Simulation summary

formula, system, functional, remark, "E_seg (best site, relative to the matching site in bulk RuAl, negative if bound) [eV]"
substitutional Ag on the Al site at the Σ5(310)[001] symmetric tilt grain boundary of CsCl-type RuAl, 1.18 at/nm² of solute, RPBE, not checked against measurements, -1.62